Simulation summary

Within ωB97M-V with measured sublimation enthalpies, the reaction Ni(CH2CHCH2)Cp(g) + 8 H2O2(g) → Ni(s) + 8 CO2(g) + 13 H2(g) (remark: this method missed its lab check) is found to have a reaction enthalpy at 298 K of -23.80 eV.
W(s) formation from W(C6H6)2(g) and 6 HCHO(g) with 6 C2H2(g), 6 CO(g) and 6 H2(g) as by-products was studied in ωB97M-V with measured sublimation enthalpies (remark: this method missed its lab check), where its reaction enthalpy at 298 K equals 10.31 eV.